Simulation summary

Ca3PClIBr (space group Pmmm) by rSCAN (remark: doubtful: it includes the strain energy of another functional's geometry) -> energy of mixing from Ca3PClBr2 and Ca3PClI2 in the P4/mmm structure 3.386 meV/atom